Simulation summary

Calculations on Ir2Si3 (space group P-3m1, no. 164) with HSEsol yield a cell volume per atom of 14 A^3/atom.
With PET-OMAD-S (machine-learned potential), we obtain for Zn3AuPd2 (space group P4/mmm, no. 123) a C44 of 67.94 GPa, a Hill-averaged Poisson ratio of 0.370, an isotropic aggregate V_P of 4.128 km s⁻¹, a transverse elastic wave velocity in the polycrystal of 1.876 km s⁻¹ and a Debye temperature from elastic constants of 259.8 K.
With r²SCAN, we obtain for W2N (space group P63/mmc, no. 194) (biaxially strained by +1.6% in the (0001) plane, cell otherwise fixed) a lowest ω_opt(Γ) (< 0 if imaginary) of 19.20 1/cm.
With r²SCAN, we obtain for stannite SnZnCu2S4 (ε = +3% along [100], all other strain components zero) an elastic strain energy of 5.621 meV/atom and a tension-positive uniaxial stress of 2.967 GPa.